DFT results

Calculations on gaseous W(PF3) (name: (trifluorophosphine)tungsten) with ωB97M-V without VV10//ωB97X-D3(BJ) (remark: a ground state's spin is unsure) yield a μ of 4.31 D.
With ωB97X-D3(BJ), we obtain for gaseous RhH(OH)Cl(CO)2 a dipole moment μ of 4.32 D.
Calculations on gaseous VCl3(SH) with PBE0-D3(BJ) yield an electric dipole moment of 1.42 D, a highest occupied molecular orbital (HOMO) energy of -7.97 eV, a calculated HOMO-LUMO energy gap of 3.56 eV, a zero-point vibrational correction of 35.3 kJ/mol, a S°(298 K) of 390 J/(mol K) and a wavenumber of the strongest IR-active mode in the harmonic approximation of 509 cm⁻¹.
With scalar-relativistic r2SCAN, we obtain for the He–Al pair (neutral atoms, isolated) (lowest electronic state located, positive if the negative end points away from Al) a dipole moment μ at an interatomic distance of 2 Å of -1.03 D, a dipole moment μ at an interatomic distance of 2.2 Å of -0.72 D, a dipole moment μ at an interatomic distance of 2.4 Å of -0.49 D, a dipole moment μ at an interatomic distance of 2.6 Å of -0.33 D and a dipole moment μ at an interatomic distance of 2.8 Å of -0.22 D.
Calculations on the S–Ru pair (neutral atoms, isolated) (lowest electronic state located, positive if the negative end points away from Ru) with scalar-relativistic r2SCAN yield a dipole moment μ at an interatomic distance of 2 Å of 3.35 D.
Calculations on gaseous InMe2(OAc) (name: (acetato)dimethylindium) with ωB97M-V without VV10//ωB97X-D3(BJ) yield a μ of 0.42 D.
With ωB97M-V without VV10//ωB97X-D3(BJ), we obtain for gaseous Al(MeCp)Me2 (name: dimethyl(methylcyclopentadienyl)aluminium) a μ of 1.32 D.
With PBE0-D3(BJ), we obtain for gaseous [GaH2(NMe2)]2 an electric dipole moment of 0.04 D, a highest occupied molecular orbital (HOMO) energy of -7.15 eV, a calculated HOMO-LUMO energy gap of 6.88 eV, a zero-point vibrational correction of 513.0 kJ/mol, a S°(298 K) of 457 J/(mol K) and a wavenumber of the strongest IR-active mode in the harmonic approximation of 1966 cm⁻¹.
Calculations on gaseous TaCl4(NiPr2) with PBE0-D3(BJ) yield an electric dipole moment of 5.37 D, a highest occupied molecular orbital (HOMO) energy of -7.60 eV, a calculated HOMO-LUMO energy gap of 4.73 eV, a zero-point vibrational correction of 526.6 kJ/mol, a S°(298 K) of 571 J/(mol K) and a wavenumber of the strongest IR-active mode in the harmonic approximation of 344 cm⁻¹.
With PBE0-D3(BJ), we obtain for gaseous BCl3(py) (py: pyridine) an electric dipole moment of 8.55 D, a highest occupied molecular orbital (HOMO) energy of -7.74 eV, a calculated HOMO-LUMO energy gap of 5.09 eV, a zero-point vibrational correction of 263.3 kJ/mol, a S°(298 K) of 405 J/(mol K) and a wavenumber of the strongest IR-active mode in the harmonic approximation of 760 cm⁻¹.
Calculations on gaseous Zr(NH2)(NMe2)3 with PBE0-D3(BJ) yield an electric dipole moment of 0.42 D, a highest occupied molecular orbital (HOMO) energy of -5.82 eV, a calculated HOMO-LUMO energy gap of 5.48 eV, a zero-point vibrational correction of 702.2 kJ/mol, a S°(298 K) of 582 J/(mol K) and a wavenumber of the strongest IR-active mode in the harmonic approximation of 2962 cm⁻¹.
Calculations on gaseous TaC13H31O5, the monomer of Ta2(OiPr)8(OMe)2 (from the crystal with space group P-1, 1 formula unit per primitive cell) with rev-vdW-DF2 yield a dipole moment μ of 0.71 D and a lowest harmonic frequency of 2 cm⁻¹.
Calculations on gaseous YI2 with PBE0-D3(BJ) yield an electric dipole moment of 2.64 D, a highest occupied molecular orbital (HOMO) energy of -5.14 eV, a calculated HOMO-LUMO energy gap of 2.53 eV, a zero-point vibrational correction of 2.6 kJ/mol, a S°(298 K) of 345 J/(mol K) and a wavenumber of the strongest IR-active mode in the harmonic approximation of 239 cm⁻¹.
Calculations on gaseous TiHCl3 with PBE0-D3(BJ) yield an electric dipole moment of 0.17 D, a highest occupied molecular orbital (HOMO) energy of -9.65 eV, a calculated HOMO-LUMO energy gap of 6.21 eV, a zero-point vibrational correction of 27.7 kJ/mol, a S°(298 K) of 336 J/(mol K) and a wavenumber of the strongest IR-active mode in the harmonic approximation of 573 cm⁻¹.
With scalar-relativistic r2SCAN, we obtain for the Ni–Cs pair (neutral atoms, isolated) (lowest electronic state located, positive if the negative end points away from Cs) a dipole moment μ at an interatomic distance of 1.3 Å of 4.04 D, a dipole moment μ at an interatomic distance of 1.4 Å of 4.38 D, a dipole moment μ at an interatomic distance of 1.5 Å of 4.66 D, a dipole moment μ at an interatomic distance of 1.6 Å of 4.91 D, a dipole moment μ at an interatomic distance of 1.8 Å of 5.34 D and a dipole moment μ at an interatomic distance of 2 Å of 5.70 D.
Calculations on gaseous Ni(C6H9O2)2 (C6H9O2 has SMILES CC(=O)C(C)=C(C)[O-]) (from the crystal with space group P-1, 1 formula unit per primitive cell) with rev-vdW-DF2 (remark: a free molecule has an imaginary mode) yield a dipole moment μ of 0.00 D and a Ni-O bond length (avg.) of 1.830 Å.